Calculated properties

| compound | system | theory | remark | result |
|---|---|---|---|---|
| Si(111) with singly terminated top-layer atoms (2.6 per nm² carrying I instead of H, any others keeping H) | recoil ejection of SiI from the surface, surface-normal impulse toward the vacuum on all of SiI, linked to the slab by 3 Si–Si bonds, its Si located 2.48 Å below the uppermost atom, 1.15 nm² cell at 0 K | r²SCAN molecular dynamics | this method missed its lab check on differences between elements' cohesive energies; a weaker kick already tears the group apart; the threshold for a recoil of one of its atoms alone could be quite different | threshold recoil energy (at which the Si leaves as Si) 28.4 eV |
| rearranged form of amorphous HfO2 with F, then modified (added HF: 6.7 per nm²) | recoil ejection of HfF5 from the surface, outward-normal kick to the whole HfF5 group incl. shared ligands, 2 Hf-F and 3 F-Hf bonds to the surface, Hf 1.62 Å below the highest atom, 1.19 nm² cell, 0 K | r²SCAN molecular dynamics | not checked against measurements; it probably comes clear as an ion, and the cost of making it neutral is counted; may be off, as the trajectory didn't conserve energy well; a learned potential made the glass; the threshold for a recoil of one of its atoms alone could be quite different | critical recoil energy 12.7 eV; recoil threshold energy normalised by the frozen-atom removal energy 1.00 |